Computed values

| Formula | Case | Method | Remark | Shortest bond length Ta-N [Å] | Longest bond length Ta-N [Å] | Bond length Ta-O (to the surface) [Å] | Height above the adsorbate-free surface's top heavy atom [Å] |
|---|---|---|---|---|---|---|---|
| hydroxylated monoclinic ZrO<sub>2</sub> (-111) facet with 4.5 μ-OH groups per nm² | Ta atom (in C10H31N5Ta; bonded to 5 N, and to O of the surface) of reacted Ta(NMe2)5 (turned into C10H31N5Ta (with H from the slab, on O)), θ = 0.75 nm⁻² | r2SCAN+rVV10 | other products may be lower | 2.00 | 2.36 | 2.13 | 2.9 |